With DFT-PBE, we obtain for a neutral O vacancy (site 8 of 8) in NbWTi2O8 in Cm (36-atom cell, from the pure elements) (remark: doubtful: it includes the strain energy of another functional's geometry) a formation energy of 4.54 eV. With PET-OMAD-S (machine-learned potential), we obtain for a neutral Si interstitial in SnSi5Ge6 in Pmm2 (24-atom cell, from the pure elements) a formation energy of 2.93 eV.